r2SCAN-D4//ωB97X-D3(BJ) gives the pre-reactive complex for the oxidative addition reaction RhCl(CO)₂ + HF → RhHClF(CO)₂ in the gas phase (S = 0) (remark: not checked against measurements) an enthalpy at 298 K relative to the separated reactants of -80.6 kJ/mol.
PW6B95-D3(BJ)//ωB97X-D3(BJ) gives the post-reactive complex in the gas-phase reaction of HfH₂F₂ with H₂ to give HfH₃F and HF (S = 0) (remark: not checked against measurements) an enthalpy at 298 K relative to the separated reactants of 206.6 kJ/mol.
r2SCAN-D4//ωB97X-D3(BJ) predicts that the post-reaction complex of the ligand exchange RuOF₄ + Al(C₂H₅)₃ → RuO(C₂H₅)F₃ + Al(C₂H₅)₂F in the gas phase (S = 0) (remark: not checked against measurements) has an enthalpy at 298 K relative to the separated reactants of -347.6 kJ/mol.
ωB97M-V//ωB97X-D3(BJ) gives the pre-reactive complex in the gas-phase insertion reaction of Pt(CH₃)₂(CO)₂ with SiF₂ to give Pt(SiF₂CH₃)(CH₃)(CO)₂ (S = 0) (remark: not checked against measurements) an enthalpy at 298 K relative to the separated reactants of -33.4 kJ/mol.
PBE0-D3(BJ)//ωB97X-D3(BJ) predicts that a reaction intermediate of Ru(CH₂CHCHCH₂)(CO)₂ + CH₄ → RuH(CH₂CHCHCH₂)(CH₃)(CO)₂ (oxidative addition, gas phase) (singlet state, after bond formation but before bond cleavage) (remark: not checked against measurements) has an enthalpy at 298 K relative to the separated reactants of -23.7 kJ/mol.
r2SCAN-D4//ωB97X-D3(BJ) gives the reactant complex of the gas-phase abstraction Rh(EtCp)(CO)2 + O → Rh(cyclo[C(CHCH3)CHCHCHCH])(CO)2 + OH (on the triplet surface) (remark: not checked against measurements) an enthalpy at 298 K relative to the separated reactants of -83.4 kJ/mol.
PW6B95-D3(BJ)//ωB97X-D3(BJ) predicts that the reactant-side complex on the gas-phase abstraction pathway from Ti(CH₃)Cl₃ + O to Ti(CH₂)Cl₃ + OH (on the triplet surface) (remark: not checked against measurements) has an enthalpy at 298 K relative to the separated reactants of -133.6 kJ/mol.
PW6B95-D3(BJ)//ωB97X-D3(BJ) gives the reactant complex of the gas-phase oxidative addition IrCl(CO)2 + CH3OH → IrH(CH3O)Cl(CO)2 (singlet) (remark: not checked against measurements) an enthalpy at 298 K relative to the separated reactants of -113.1 kJ/mol.
PW6B95-D3(BJ)//ωB97X-D3(BJ) predicts that the reactant complex of the gas-phase reaction Ru(C2H5)Cp(CO)2 + Si(O)(OSiH3)2 → Ru(OSi(OSiH3)2(CH2CH3))Cp(CO)2 (singlet; second reactant: a molecular model of a silanone, which is an Si=O; surface modeled: silica) (remark: not checked against measurements) has an enthalpy at 298 K relative to the separated reactants of -49.0 kJ/mol.
PBE0-D3(BJ)//ωB97X-D3(BJ) predicts that the post-reactive complex in the gas-phase reaction of RuClF₄ with HCl to give RuCl₂F₃ and HF (spin multiplicity 4) (remark: not checked against measurements) has an enthalpy at 298 K relative to the separated reactants of -82.3 kJ/mol.
ωB97M-V//ωB97X-D3(BJ) gives the product complex of the gas-phase silylation HfI4 + SiHCl3 → Hf(SiCl3)I3 + HI (singlet) (remark: not checked against measurements) an enthalpy at 298 K relative to the separated reactants of 146.4 kJ/mol.
r2SCAN-D4//ωB97X-D3(BJ) predicts that the reactant complex of the gas-phase protolysis Si(CH3)3(N(CH3)2) + CH3C(O)OH → Si(CH3)2(N(CH3)2)(OC(CH3)(O)) + CH4 (S = 0) (remark: not checked against measurements) has an enthalpy at 298 K relative to the separated reactants of -49.2 kJ/mol.